With RPBE + Boltzmann transport, we obtain for TaMoN in P4/nmm (remark: the same calculation in r2SCAN missed its lab check; the phonons aren't converged; the lattice has imaginary phonons at 295 K in one or more functionals) a ρa(673 K), phonon-limited of 23.5 micro-ohm cm, a c-axis phonon-limited resistivity at 673 K of 154 micro-ohm cm and a phonon-limited electrical resistivity at 673 K, averaged over directions of 32.8 micro-ohm cm.

With RPBE + Boltzmann transport, we obtain for ZrIr in Cmcm (remark: the same calculation in r2SCAN missed its lab check) a ρa(673 K), phonon-limited of 19.3 micro-ohm cm, a ρb(673 K), phonon-limited of 105 micro-ohm cm, a c-axis phonon-limited resistivity at 673 K of 37.5 micro-ohm cm and a phonon-limited electrical resistivity at 673 K, averaged over directions of 34.0 micro-ohm cm.